First-principles data

## Ga2B2NAs3 [Cm]
HSE06 results
formation energy: 0.1 eV per atom

## MgSc2Se2Te2 [P1]
PET-OMat-S (machine-learned potential) results
formation energy: -1.1 eV per atom

## Ba2Sr2AsSbBr2 [P2/m]
r2SCAN+D4 results
remark: doubtful: it includes the strain energy of another functional's geometry
formation energy: -1.8 eV per atom

## NbAuAl [P63/mmc]
MACE-MPA-0 (machine-learned potential) results
formation energy: -0.3 eV per atom

## Y2Pt2Ag [Immm]
HSE06 results
formation energy: -1.1 eV per atom

## CsKIn2Pb2 [P4mm]
MACE-MPA-0 (machine-learned potential) results
formation energy: -0.2 eV per atom

## BiSeBr [R3m]
HSE06+D3(BJ) results
formation energy: -0.7 eV per atom

## Ge4SSe2Te [Cmmm]
HSE06 results
formation energy: -0.1 eV per atom

## Cd4MgSeTe4 [I-4m2]
r²SCAN results
formation energy: -0.7 eV per atom

## Cs2HgTe [Fm-3m]
r²SCAN results
formation energy: -0.9 eV per atom

## Pb2Cd2S3Te [Pm]
vdW-DF3-opt1 results
formation energy: -0.5 eV per atom

## Pb2MgSnSe4 [P2/m]
MACE-MPA-0 (machine-learned potential) results
formation energy: -0.7 eV per atom

## Sc2GaAl3 [Pmm2]
MACE-MPA-0 (machine-learned potential) results
formation energy: -0.5 eV per atom

## LaIrIn2 [Cmcm]
SOGGA results
formation energy: -0.6 eV per atom

## LiNbRhGa [F-43m]
PBEsol results
formation energy: -0.5 eV per atom

## Nb6RhAu [Pm-3]
MS-PBEl results
formation energy: -0.3 eV per atom